Simulation summary

ZnO (zinc oxide), vacancy–sodium complex (V_O–Na_Zn), charge 0, spin 1/2, about Cs symmetry, nucleus: Zn with 3 O at 1.93 to 1.94 Å, with the most spin, mean of 2 alike | hybrid DFT (HSE06) (remark: this charge is never the stable one; the isotropic part lacks core polarization) | isotropic hyperfine coupling constant of ⁶⁷Zn 108 MHz | ⁶⁷Zn anisotropic hyperfine constant b (A∥ = a + 2b) 6.88 MHz
bare monoclinic HfO2(-111), reaction CCTBA → CO* + C11H10Co2O5* (dissociative adsorption), 1.31 nm² surface cell | transition-state theory on rev-vdW-DF2//r2SCAN+rVV10 (remark: r2SCAN+rVV10 missed its lab check on barriers; a higher saddle may lie on the way; a lower path may exist; a more strongly bound state lies off this path) | log10 of the rate constant in s⁻¹ from the adsorbed state at 100 °C -20.0 | log10 of the rate constant in s⁻¹ from the adsorbed state at 200 °C -12.8 | log10 of the rate constant in s⁻¹ from the adsorbed state at 300 °C -8.1 | log10 of the rate constant in s⁻¹ from the adsorbed state at 400 °C -4.8
O_i point defect near the interface of a-Al2O3 on a-InGaZn4O7, 6.7 Å into the amorphous InGaZn4O7 from interface 1, bonded to 2 O at charge +2, bonded to 1 Ga + 1 In + 2 Zn at charge -2, Fermi level at the VBM of amorphous InGaZn4O7, against O2 molecules | hybrid DFT (HSE06) (remark: one site in one model; not checked against measurements) | E_f (q = +2) -1.06 eV | E_f (q = +1) -0.15 eV | E_f (q = 0) 0.69 eV | E_f (q = -1) 2.78 eV | E_f (q = -2) 3.77 eV
OH-terminated Si(111) face (OH:Si = 1:1 in the top layer) after 5.2 OH per nm² are replaced by F, removal of one surface atom as SiF4(g), 1.15 nm² surface cell | r2SCAN+rVV10 (remark: not checked against measurements; an upper bound) | ΔE_rem (minimum over sites found, any ligands supplied by the surface) 4.95 eV
the gas-phase reaction Ru(C2H5)Cp(CO)2 + Si(OH)(OSiH3)3 → Ru(OSi(OSiH3)3)Cp(CO)2 + C2H6, second reactant: a molecular model of a lone silanol; surface modeled: silica | PW6B95-D3(BJ)//ωB97X-D3(BJ) (remark: not checked against measurements; a lower saddle may exist) | enthalpy of the singlet transition state for step 1 of 2 relative to the separated reactants at 298 K 118.1 kJ mol⁻¹
chemisorbed atomic I on an Ru(0001) surface carrying 1.9 × 10¹⁴ cyclohexa-1,3-diene molecules per cm², 1.59 nm² cell, chd: 1,3-cyclohexadiene | RPBE//rev-vdW-DF2 (remark: the same calculation in rev-vdW-DF2 missed its lab check on clean surfaces) | adsorption energy, with more negative values meaning stronger binding -2.73 eV
trigonal yttrium oxyfluoride, erbium-on-yttrium substitution | DFT (r2SCAN) (remark: this charge state isn't settled) | nearest-neighbor Er-F distance (charge state +2) 2.13 Å | off-center distance of the Er dopant, charge state +2 0.24 Å | nearest-neighbor Er-O distance (charge state +1) 2.22 Å | off-center distance of the Er dopant, charge state +1 0.15 Å
an O vacancy with added NH near the interface of amorphous HfO2 on amorphous InGaZn4O7, 0.6 Å into the amorphous InGaZn4O7 from interface 1 | HISS (remark: one site in one model; a metastable level in HSE06; the glass itself may hold the carrier; the passivant doesn't stay bonded at the defect; includes a wider rearrangement of the stack; an unsure charge correction; the same calculation in HSE06 missed its lab check) | defect level (+5/+4) above EV of a-InGaZn4O7 2.51 eV
NbN (P-6m2), Pd on N's site | PBEsol on r2SCAN geometries (remark: not checked against measurements) | solution energy of Pd relative to bulk Pd and N2 9.29 eV
non-crystalline In-Ga oxide of metal composition In:Ga = 1:5, O atom (neighbours Ga at 1.79 Å (which has 4 O), Ga at 1.84 Å (4 O), Ga at 1.95 Å (6 O); 3.03 Å from the defect) at an O vacancy holding one H (charge +1; as H on metal; the missing O was bonded to 4 Ga; nearest metals Ga at 1.9 Å, Ga at 2.1 Å, Ga at 2.5 Å, Ga at 2.7 Å and Ga at 3.0 Å) | DFT (r2SCAN) (remark: not checked against measurements; a learned potential made the glass; the structure isn't a minimum in HSE06; includes a lasting rearrangement of the glass; without the cell's charged background, about 0.2 eV higher per unit of positive charge; with the core hole its sign may differ) | O 1s BE shift (initial state only) vs. mean O BE of the defect-free film -0.24 eV | initial-state ΔBE(O 1s) vs. the same atom without the defect -0.40 eV
4H-SiC (P63mc), Au on Si's site, 4H polytype, charge +1, spin 1, on the hexagonal site of Si, about Cs symmetry, nucleus: Si with 4 C at 1.86 to 1.89 Å, 3.78 Å from the atom with the most spin, mean of 2 alike | hybrid DFT (HSE06) (remark: the ground state is unsure; the isotropic part lacks core polarization) | ²⁹Si principal hyperfine coupling constant (smallest in magnitude) 9.63 MHz | median-magnitude eigenvalue of A(²⁹Si) 10.1 MHz | largest-magnitude principal component of A(²⁹Si) 10.2 MHz
hexagonal VN (vanadium nitride) (P-6m2, No. 187), tantalum diffusion via vacancies, substituting for V, as a complex with a vacant V site | optB86b-vdW on r2SCAN geometries (remark: the same calculation in r2SCAN missed its lab check) | Ea for diffusion at constant cv 2.55 eV
gaseous Hf(EtCp)(NMe2)2, name: bis(dimethylamido)(ethylcyclopentadienyl)hafnium | binary-encounter-Bethe (BEB) theory on G0W0 levels//ωB97X-D3(BJ) (remark: not checked against measurements) | Maxwell-averaged electron ionisation rate coefficient ⟨σv⟩ at Te = 2 eV 3.5e-15 m³/s | Maxwell-averaged electron ionisation rate coefficient ⟨σv⟩ at Te = 3 eV 1.6e-14 m³/s | Maxwell-averaged electron ionisation rate coefficient ⟨σv⟩ at Te = 5 eV 7.7e-14 m³/s | Maxwell-averaged electron ionisation rate coefficient ⟨σv⟩ at Te = 10 eV 3.3e-13 m³/s
Al2O3 on 4H-SiC(0001), O atom (bonded to 3 Al at 1.81 to 1.96 Å; 4.8 Å from the defect's centre; 4.0 Å into the amorphous Al2O3 from the interface at the C face (000-1) of 4H-SiC) at an O vacancy (charge 0; 1.8 Å into the amorphous Al2O3 from the interface at the C face (000-1) of 4H-SiC) in a stack | PBEsol ΔSCF on HSE06 geometries (remark: atoms' shifts narrowly missed their lab check; one small model of the interface) | ΔBE(O 1s) vs. the interior mean of defect-free amorphous Al2O3 -0.01 eV | initial-state term of the O 1s XPS chemical shift, measured from the mean peak position within the amorphous Al2O3 layer of the model without the defect 0.31 eV | final-state contribution to the O 1s core-level shift relative to the mean line inside defect-free amorphous Al2O3 -0.32 eV
oxygen vacancy with 2 nearby Hf replaced by 2 Y, near the interface of monoclinic HfO2(001) with amorphous SiO2, at a depth of 0.2 Å in monoclinic HfO2 from interface 1 | DFT (r2SCAN) (remark: one site in one model; one charge is only metastable; the defect moves or rebonds away from this site; the same calculation in HSE06 missed its lab check) | ε(+1/0) − E_VBM (monoclinic HfO2) -1.09 eV | ε(0/-1) − E_VBM (monoclinic HfO2) 6.28 eV
reaction Ti(CH3)2Cp2* → Ti(CH3)2(Cp)* + (Cp)* on Si/Ti-terminated C54-TiSi2(131) (axes a < b < c) | harmonic transition-state theory on rev-vdW-DF2 (remark: this method missed its lab check on barriers; only an estimate, as no saddle converged) | log10 of the forward rate constant in s⁻¹ at 200 °C 2.5 | log10 of the forward rate constant in s⁻¹ at 300 °C 4.8 | log10 of the forward rate constant in s⁻¹ at 400 °C 6.3 | common logarithm of the rate constant of the back reaction in s⁻¹ per site, at 300 °C and unit coverages -14.6 | log10 of the reaction probability per incident gas molecule at 300 °C 0.0
tetragonal ordered In0.5Al0.5P (P-4m2, No. 115), zirconium-on-indium substitution | DFT (r2SCAN) | nearest-neighbor Zr-P distance (charge state +1) 2.55 Å | off-center distance of the Zr dopant, charge state +1 0.02 Å | nearest-neighbor Zr-P distance (charge state 0) 2.55 Å | off-center distance of the Zr dopant, charge state 0 0.02 Å
α-aluminum oxide (R-3c, No. 167), vacancy–germanium complex (V_O–Ge_Al), total spin moment of 1 μB in the +2 charge state and 0 μB in the +1 charge state | DFT (r2SCAN) (remark: one charge is never the lowest (negative U)) | mass-weighted lattice relaxation ΔQ between the +2 and +1 charge states 3.82 amu^½ Å | maximum atomic displacement between charge states +2 and +1 0.42 Å
a-InGaZnO (In:Ga:Zn = 1:2:1), In atom (neighbours O at 2.11, 2.11, 2.12, 2.14, 2.20 and 2.38 Å; nearest metal Zn at 3.03 Å), undefected host, quenched structure no. 7 | DFT (r2SCAN) (remark: not checked against measurements; a learned potential made the glass) | In 1s BE shift (initial state only) vs. mean In BE of the defect-free film -0.47 eV
second transition state for aqueous OH⁻ cleaving the Ge-Ge bond of the Ge model cluster Ge(GeH3)(OH)2-GeH3, no further explicit waters, etchant at 1 mol/L, associative path; at this point: Ge-Ge breaks | ωB97M-V/SMD//B3LYP-D4 | Wiberg index of the scissile Ge–Ge bond to the leaving group 0.26 | IAO partial charge of the central Ge 1.27 e | charge of the departing Ge atom in the intrinsic atomic orbital basis -0.33 e
β-Si3N4(0001) with NH2 and NH coverages of 6.0 and 6.0 nm⁻², loss peak (mostly the bend of NH bonded to two Si) in the infrared difference spectrum (after less before, reacting groups only, field normal to the surface, 20 cm-1 line width) of the step N-H* + HfCl4 → N-HfCl3* + HCl, cell area 1.5 nm² | r2SCAN+rVV10 (remark: not checked against measurements; the product may have lower forms) | IR int. loss (normalized per cell, height-matched single line) 31 km/mol
anatase-phase TiO2/SnO2 superlattice with (100) interfaces, 2 and 2 cation planes in turn, stress-free, space group Pmna, the ideal anatase cell's axes | PBEsol on r2SCAN+rVV10 geometries (remark: this method missed its lab check) | optical dielectric constant along the a axis 5.07 | ion-clamped dielectric constant along b 5.01 | high-frequency dielectric constant along c 5.07
clean AlN(10-10) surface, ordered monolayer of the carboxylic acid C8H8O2 (R-COOH → RCOO* + H*, R = benzyl, H* on a surface anion), coverage 2.59 molecules nm⁻², 2 per surface cell | rev-vdW-DF2 (remark: this kind of calculation missed its lab check) | monolayer height, measured from the uncoated surface's highest atom to the molecules' highest atom with H omitted 4.8 Å
Si solute at the fcc Ir Σ5 (001) twist grain boundary, Ir substitutional site, 1.2 Å off the boundary plane, 1 solute/0.74 nm² | DFT (r2SCAN) (remark: this method missed its lab check) | segregation energy relative to a substitutional site in bulk Ir (negative = favorable segregation) -0.76 eV
gaseous PdCp(OH), name: (cyclopentadienyl)(hydroxo)palladium | binary-encounter-Bethe (BEB) theory on G0W0 levels//ωB97X-D3(BJ) (remark: not checked against measurements; a ground state's spin is unsure) | maximum total electron-impact ionization cross section 20.6 Å² | electron energy at which the ionization cross section peaks 78 eV
hydroxylated m-ZrO2(001) at a bridging OH coverage of 7.5 nm⁻², Zr atom (in C6H18N3Zr; bonded to 3 N, and to 3 O of the surface) of the adsorbed product of the step O-H* + Zr(NMe2)4 → O-Zr(NMe2)3* + HNMe2, surface coverage 0.93 nm⁻² | HSE06 ΔSCF on r2SCAN+rVV10 geometries (remark: not checked against measurements; the product may have lower forms; less sure for a transition metal in a compound) | Zr 3d5/2 CLS relative to Zr bonded to 4 N in gaseous TDMAZ 0.43 eV
gaseous Te(NEtMe)2, name: bis(ethylmethylamido)tellurium | B2GP-PLYP-D3(BJ)//ωB97X-D3(BJ) (remark: not checked against measurements) | vertical ionization potential 7.71 eV | EA_adiab 0.46 eV | vertical detachment energy of the anion 1.58 eV
gaseous V(iPr)Cl3, name: trichloro(isopropyl)vanadium | binary-encounter-Bethe (BEB) theory on Hartree-Fock orbitals with an ωB97M-V threshold (remark: not checked against measurements; its ionization threshold is unsure) | maximum total electron-impact ionization cross section 19.3 Å² | electron energy at which the ionization cross section peaks 76 eV
non-crystalline Ga-Zn oxide of metal composition Ga:Zn = 2:1, O atom (neighbours Ga at 1.85 Å (which has 4 O), Ga at 1.91 Å (4 O), Zn at 2.07 Å (4 O), Zn at 2.36 Å (5 O)), sample 3, generated by quenching, no defect introduced, smeared by 1 eV, energy axis anchored to the peak position measured for ZnO | r2SCAN with a full core hole (remark: such values missed their lab check; a learned potential made the glass) | oxygen K-edge photoabsorption onset (defined by σ reaching 0.25 Mb) 532.82 eV | O K-edge absorption centroid position in the 528–548 eV window 538.53 eV | E_peak (O K-edge XAS, peak 1 of 2) 534.5 eV | O K-edge absorption peak energy (2nd of 2 peaks) 543.1 eV
cleavage of the Si–Si bond in the Si cluster model Si(SiH3)F2-SiH3 by aqueous HF2⁻, no extra explicit waters, [etchant] = 1 mol/L, by an associative mechanism | DLPNO-CCSD(T)/CBS//B3LYP-D4 plus ωB97M-V/SMD solvation (remark: this method missed its lab check; the change with temperature is unreliable; with so few waters the barrier may be far off) | log10 k (Eyring, per bond, k in s⁻¹, 80 °C, 1 M etchant) 3.6
clean MgO(100) surface, ordered monolayer of the carboxylic acid C7H6O2 (R-COOH → RCOO* + H*, R = phenyl, H* on a surface anion), coverage 4.55 molecules nm⁻², 2 per surface cell | rev-vdW-DF2 (remark: not checked against measurements) | ΔE_rxn per molecule (vs uncoated surface + gas, negative if favourable) -1.73 eV | reaction energy per unit area relative to the uncoated surface and gas-phase molecules (negative = favorable) -7.9 eV/nm²
H2_ad on the IrAl(110) facet terminated by both Al and Ir in the presence of 3.9 preadsorbed aluminum atoms per nm², surface cell area 1.02 nm² | RPBE//rev-vdW-DF2 (remark: the same calculation in rev-vdW-DF2 missed its lab check on clean surfaces) | adsorption energy, with more negative values meaning stronger binding 0.01 eV